compound & symmetry & system & theory & remark & result \\
\hline
the reaction CH3CH* → CH3C* + H* on N-terminated ε-TaN(10-11) & - & - & optB88-vdW//rev-vdW-DF2 & not checked against measurements & reaction energy (each species adsorbed separately) -0.72 eV \\
gaseous diethyl sulfide (Et2S) & - & S atom (bonded to 2 C), isolated molecule & RPBE ΔSCF on r2SCAN+rVV10 geometries & - & core-level S 2p3/2 binding energy (from the vacuum level, calibrated to one measured line) 168.43 eV; core-level S 2p3/2 binding-energy shift (relative to S bonded to 2 H in gaseous H2S) -1.77 eV \\
a-Si3N4 with an areal density of 4.3 per nm² for NH2 and 4.3 per nm² for NH & - & reaction N-H* + Hf(NMe2)4 → N-Hf(NMe2)3* + HNMe2 (Hf(NMe2)4 = tetrakis(dimethylamido)hafnium) at a full inhibitor layer of HCOOH (bound by HCOOH + NH2* → CHO2* + NH3; 4.3 per nm²), A = 1.16 nm² per cell & HSE06-D3(BJ)//r2SCAN+rVV10 & not checked against measurements; an unconfirmed saddle; its edge-sharing tetrahedra may be unusually reactive; one patch of a glass that a learned potential made; the slab has a lower form & transition-state energy (relative to the separated reactants) -0.33 eV; activation barrier (from the adsorbed state) 0.68 eV; shift of the transition-state energy by the inhibitor (inhibited less uninhibited surface, each at its best site) 0.60 eV \\
TeOF2⁺ + F + 2e⁻ channel in electron ionization of gaseous TeOF3 & - & - & B2GP-PLYP-D3(BJ)//ωB97X-D3(BJ) & not checked against measurements & thermochemical threshold energy at 0 K 12.87 eV \\
HfCl4 on the mono-H-terminated diamond(100)-(2×1) surface, one H per dimer atom & - & not dissociated, surface concentration 0.99E14 cm-2 & r2SCAN+rVV10 & - & net Bader charge on the adsorbate -0.01 e; vacuum level shift on adsorption 0.04 eV \\
clean (110) surface of molybdenum & - & reaction MoO2(acac)2 → MoO(acac)2* + O* (MoO2(acac)2 = bis(acetylacetonato)dioxomolybdenum) at a full inhibitor layer of acetic acid (bound by AcOH → C2H3O* + O* + ½ H2; 3.9 per nm²), A = 1.54 nm² per cell & optB88-vdW//r2SCAN+rVV10 & not checked against measurements & transition-state energy (relative to the separated reactants) -2.29 eV; activation barrier (from the adsorbed state) 0.46 eV; shift of the transition-state energy by the inhibitor (inhibited less uninhibited surface, each at its best site) 3.37 eV \\
layer of adsorbed SiH3 on Ni/Si-terminated NiSi(010) (lattice parameters b < a < c) & - & in-plane cell area 1.16 nm² & r2SCAN+rVV10//rev-vdW-DF2 & not checked against measurements; at best metastable in rev-vdW-DF2 & mean formation energy per adsorbate (0.9 per nm², against SiH4(g) and H2(g)) -1.04 eV; mean formation energy per adsorbate (2.6 per nm², against SiH4(g) and H2(g)) -1.04 eV; mean formation energy per adsorbate (6.1 per nm², against SiH4(g) and H2(g)) -1.00 eV; mean formation energy per adsorbate (7.8 per nm², against SiH4(g) and H2(g)) -0.69 eV \\
underdense amorphous InGaZnO4 of density 5.24 g/cm³ & - & Zn atom (bonded to 4 O; 3.06 Å from the defect) at an O vacancy holding one H (charge -1; as H on metal; the missing O was bonded to 2 Ga and 1 Zn; nearest metals Ga at 1.8 Å, Ga at 1.9 Å, Zn at 2.4 Å, Zn at 3.1 Å and Zn at 3.3 Å) & LAK on r2SCAN geometries & such values missed their lab check; a learned potential made the glass; metals trap two of the electrons, and in HSE06 such forms are almost never as stable as charge +1 & quadrupole coupling C_Q of ⁶⁷Zn 15.1 MHz \\
pristine rhodium (111) substrate & - & O atom (bonded to C, and to Rh of the surface) of intact adsorbed acetic acid, surface coverage 1.01 nm⁻² & r2SCAN ΔSCF on r2SCAN+rVV10 geometries & - & core-level O 1s binding energy (from the Fermi level, calibrated to one measured line) 532.18 eV \\
the aqueous oxidation of the Si-H bond of Si(SiH3)(OH)2-H (a cluster model of silicon) by H2O2 & - & 3 further explicit waters, etchant at 1 mol/L, multistep oxidation & ωB97M-V/SMD//B3LYP-D4 & this method missed its lab check; the change with temperature is unreliable & Gibbs energy barrier at 80 °C (largest rise from the reactants or any minimum reached first) 134.8 kJ/mol; log10 of the Eyring rate per bond in s⁻¹ (80 °C, 1 mol/L of etchant) -7.1 \\
quartz (SiO2) & #154 & iridium atom occupying a silicon lattice site (Ir_{Si}), spin-polarized, total moment 1 μB at charge state +2 and 0 μB at charge state +1 & HISS & - & mass-weighted displacement ΔQ between the charge states (+2/+1) 4.03 amu^½ Å; largest displacement of an atom between the charge states (+2/+1) 0.33 Å \\
dissociation of [Al(C4H4O6)(H2O)4]⁺ into [Al(C4H3O6)(H2O)3], H2O and H⁺ in water & - & ligand, in any protonation state: L-tartrate & PBE0-D3(BJ)/SMD//B3LYP-D4 with no outer waters and a literature proton hydration energy & the same calculation in ωB97M-V/SMD missed its lab check; the method's mean absolute error on like measurements is 4.1 log units & pKa at 25 °C 1.7 \\
gas-phase reaction InCl(NH2)2 → In(NH2)2 + Cl & - & - & a collision-limit estimate on PBE0-D3(BJ) & not checked against measurements & log10 of an upper bound on the high-pressure rate constant in s⁻¹ (200 °C) -26.2; log10 of an upper bound on the high-pressure rate constant in s⁻¹ (300 °C) -18.7; log10 of an upper bound on the high-pressure rate constant in s⁻¹ (400 °C) -13.5 \\
cubic IrAl(1 1 0) & #221 & - & RPBE//rev-vdW-DF2 & not checked against measurements & work function 4.9 eV \\
gaseous BCl(NMe3) & - & name: chloro(trimethylamine)boron & ωB97X-D3(BJ) & - & Hirshfeld charge on the B atom -0.20 e; Hirshfeld charge on the Cl atom -0.15 e; Hirshfeld charge on the trimethylamine ligand 0.35 e \\
(32-51) twin boundary in A3 Hf & - & - & DFT (r2SCAN) & not checked against measurements & work of separation 3.19 J/m² \\
gas-phase electron-impact dissociative ionization CH3CHF2 + e⁻ → CHF2CH2⁺ (rearranged) + H + 2e⁻ & - & parent molecule: 1,1-difluoroethane & PBE0-D3(BJ)//ωB97X-D3(BJ) & - & thermochemical threshold energy at 0 K 11.84 eV \\
Ca-doped tetragonal (P42/nmc) ZrO2 with Ca on 3.12% of cation sites and compensating vacancies on 1.56% of O sites & - & εxx = εyy = 0% referred to the polar phase's (001) plane, this phase's own lowest-energy orientation, one SQS realization, Zr31CaO63 & r2SCAN+rVV10 & this method missed its lab check & mean static permittivity (at fixed strain) 50.1; static permittivity normal to the film (at fixed strain, with its fourfold axis in the film's plane) 66.4; lowest principal static permittivity (at fixed strain) 19.2; middle principal static permittivity (at fixed strain) 60.5; highest principal static permittivity (at fixed strain) 70.6 \\
aqueous conversion of [In(C4H5NO4)(H2O)3]⁺ (octahedral, singlet, ligand bound by 1 amine N and 2 carboxyl O) to [In(C4H6NO4)(OH)(H2O)5]⁺ (pentagonal bipyramidal, singlet, ligand bound by 1 carboxyl O, protonated at amine N) & - & balanced by liquid water; ligand, in any protonation state: L-aspartate & ωB97M-V/SMD//B3LYP-D4 with 12 explicit outer waters and a learned potential's vibrations & not checked against measurements; unsure by about 10 kJ/mol & standard Gibbs energy change at 25 °C 29.0 kJ/mol \\
gas-phase dissociative ionization e⁻ + TeH(iPr) → Te(iPr) + H⁺ + 2 e⁻ & - & - & PBE0-D3(BJ)//ωB97X-D3(BJ) & not checked against measurements; a structure keeps a stray imaginary mode & thermochemical threshold energy at 0 K 16.29 eV \\
theta-Al2O3 & - & hydrogen interstitial defect (H_{i}), most stable configuration of each charge state & hybrid DFT (HSE06) & not checked against measurements & transition level above valence band (+1/-1) 4.35 eV; pressure coefficient of the transition level's height above the valence band (+1/-1) 10 meV/GPa; pressure coefficient of the transition level's depth below the conduction band (+1/-1) 36 meV/GPa \\
tetragonal ordered Ge0.25Si0.75 & #115 & manganese atom occupying a silicon lattice site (Mn_{Si}), ordered alloy, Wyckoff position 2g with 2 Si and 2 Ge neighbors at an average distance of 2.38 Å & DFT (r2SCAN) & - & distance from the Mn atom to its nearest neighbour, Si (charge +1) 2.42 Å; displacement of the Mn atom from the lattice site (charge +1) 0.03 Å; distance from the Mn atom to its nearest neighbour, Si (charge 0) 2.39 Å; displacement of the Mn atom from the lattice site (charge 0) 0.10 Å; distance from the Mn atom to its nearest neighbour, Si (charge -1) 2.40 Å; displacement of the Mn atom from the lattice site (charge -1) 0.06 Å \\
elementary step *Pt(CH3)2 + *H → *Pt(CH3) + *CH4 on the Si-terminated (011) surface of PtSi (b < a < c setting) & - & - & r2SCAN+rVV10//rev-vdW-DF2 & the same calculation in rev-vdW-DF2 missed its lab check; a pose with a barely broken bond is lower; a much lower path may exist & activation barrier from the separately adsorbed reactants 1.39 eV \\
decomposition of surface-bound Al(CH3)3Cl to surface-bound Al(CH3)3 and chlorine adatom on W(110) & - & - & r2SCAN+rVV10//rev-vdW-DF2 & the same calculation in rev-vdW-DF2 missed its lab check; a bond is so stretched that an adsorbate may be little more than its pieces; the barrier may be far too high, as the path may not begin at the reactant's lowest pose; further bonds break past the saddle & activation barrier from the adsorbed reactant 1.65 eV \\
bare Ru(0001) & - & reaction [C5H14NSi]* + Hf(MeCp)2Me(OMe) → Me* + [C5H14NSi]Hf(MeCp)2(OMe)* (Hf(MeCp)2Me(OMe) = methoxo(methyl)bis(methylcyclopentadienyl)hafnium) at a full inhibitor layer of (dimethylamino)trimethylsilane (bound by SiMe3(NMe2) → SiC5H14N* + ½ H2; 1.9 per nm²), 1.57 nm² cell & optB88-vdW//r2SCAN+rVV10 & not checked against measurements; from a constrained structure, not a true saddle & transition-state energy (relative to the separated reactants) 1.59 eV; activation barrier (from the adsorbed state) 2.43 eV \\
In2O3 (amorphous) & - & In atom (bonded to 6 O; to 5 O without the defect; 2.63 Å from the defect) at interstitial H (charge -1; as a hydroxyl; nearest metals In at 2.6 Å, In at 2.7 Å, In at 2.8 Å, In at 2.9 Å and In at 2.9 Å) & DFT (r2SCAN) & not checked against measurements; a learned potential made the glass; it may ionize in a larger cell; metals trap two of the electrons, and in HSE06 such forms are almost never as stable as charge +1; includes a lasting rearrangement of the glass; without the cell's charged background, about 0.2 eV higher per unit of positive charge; with the core hole its sign may differ & initial-state In 1s binding-energy shift (relative to its element's mean in the defect-free film) 0.24 eV; initial-state In 1s binding-energy shift (relative to the same atom without the defect) -0.03 eV \\
diffusion of the Al self-interstitial along the coincidence interface of CoAl(110) with Si-terminated 3C-SiC(111) & - & 8:11 heterointerface supercell, azimuthal angle 12.4°, misfit strain of 3.1% and -3.3% accommodated in SiC & DFT-PBEsol & the same calculation in r2SCAN missed its lab check; an idealized interface; metastable, as the host can rebuild around the defect; not relaxed in its magnetic state; may depend on the cell's width; the defect's lowest form includes an antisite, and might come apart; a path might leave an antisite behind; the interface was relaxed in a higher electronic state & migration barrier in the easiest direction minus the bulk's 0.91 eV; migration barrier in the easiest direction minus the bulk's, plus the segregation energy -4.08 eV \\
wurtzite Al0.75Sc0.25N with Ca on 8.33% of the cation sites and Hf on 8.33% of the cation sites & - & stress-free, one quasi-random Al28Sc12Hf4Ca4N48 cell & DFT-PBEsol & the same calculation in r2SCAN+rVV10 missed its lab check & optical permittivity perpendicular to c 5.60; optical permittivity along c 5.94 \\
gaseous ZrF3(OH)⁻ & - & doublet, anion of: trifluoro(hydroxo)zirconium & ωB97X-D3(BJ) & - & zero-point energy 0.459 eV; lowest harmonic wavenumber 79 cm-1; highest harmonic wavenumber 4015 cm-1 \\
gas-phase reaction CH3CH2OH + cyclo[NHSiH2NHSiH2] → CH3CH2OSiH2NHSiH2NH2 & - & second reactant: a molecular model of a silazane ring of two Si; surface modeled: silicon nitride & transition-state theory with Eckart tunneling on CCSD(T)//ωB97X-D3(BJ) & not checked against measurements; a structure keeps a stray imaginary mode & log10 of the rate constant in cm³ molecule⁻¹ s⁻¹ (100 °C, high-pressure limit) -20.2; log10 of the rate constant in cm³ molecule⁻¹ s⁻¹ (200 °C, high-pressure limit) -19.2; log10 of the rate constant in cm³ molecule⁻¹ s⁻¹ (300 °C, high-pressure limit) -18.4; log10 of the rate constant in cm³ molecule⁻¹ s⁻¹ (400 °C, high-pressure limit) -17.9 \\
gas-phase conversion of WF6 to W(SiHCl2)F5 via silylation by SiH2Cl2 with release of HF & - & - & r2SCAN-D4//ωB97X-D3(BJ) & not checked against measurements & activation enthalpy at 298 K (from separated reactants, singlet path) 202.7 kJ/mol \\
SiI4 on bare C54-phase TiSi2(001) & - & not dissociated, surface concentration 0.64E14 cm-2 & r2SCAN+rVV10 & partly dissociated, with a bond stretched by over 18%; the thin slab distorts; the surface is metastable, as it has a lower form; at best metastable, as a reacted form is lower in r2SCAN+rVV10; a bond of the surface opens & deformation energy of the surface 0.32 eV; deformation energy of the adsorbate 2.79 eV; interaction energy of the deformed adsorbate and surface -6.57 eV; nonlocal dispersion term of the adsorption energy -0.71 eV; zero-point energy change on adsorption -0.02 eV; highest harmonic wavenumber of the adsorbate 302 cm-1 \\